DFT results

SnGe3Si2N8 (Pm)
functional: hybrid DFT (HSE06)
computed VBM–CBM gap: 3.43 eV